Calculated properties

* monoclinic Mg$_{2}$Cd$_{3}$Se$_{2}$Te$_{3}$(010) surface (Cm), thickness t = 6.7 Å: PET-MAD-S 1.6 (machine-learned potential) surface energy per unit area 0.39 J m⁻²
* monoclinic scandium iridium oxide ScIrO$_{4}$(001) surface (P2$_{1}$/c), thickness t = 10.6 Å: PBEsol surface energy per unit area 1.31 J m⁻²
* trigonal rubidium rhodium fluoride Rb$_{2}$RhF$_{6}$(11$\bar{2}$0) surface (P$\bar{3}$m1), thickness t = 11.8 Å: r²SCAN+D3(BJ) (remark: doubtful: it includes the strain energy of another functional's geometry) surface energy per unit area 0.44 J m⁻²
* tetragonal intermetallic YRh$_{2}$Zn$_{4}$(100) surface (P4$_{2}$/mnm), thickness t = 7.4 Å: r2SCAN surface energy per unit area 1.60 J m⁻²
* wolframite-type GaNbO$_{4}$(001) surface, thickness t = 7.4 Å: HISS+SOC (remark: doubtful: it includes the strain energy of another functional's geometry) surface energy per unit area 1.51 J m⁻²
* tetragonal intermetallic V$_{2}$MoPd(110) surface (P4/mmm), thickness t = 6.5 Å: vdW-DF3-opt2 (remark: doubtful: it includes the strain energy of another functional's geometry) surface energy per unit area 2.47 J m⁻²
* hexagonal barium palladium oxide BaPdO$_{3}$(11$\bar{2}$0) surface (P6$_{3}$mc), thickness t = 5.7 Å: HSE06 surface energy per unit area 0.70 J m⁻²
* tetragonal intermetallic Y$_{3}$AgZn$_{2}$(110) surface (P4/mmm), thickness t = 10.0 Å: vdW-DF2 (remark: doubtful: it includes the strain energy of another functional's geometry) surface energy per unit area 0.88 J m⁻²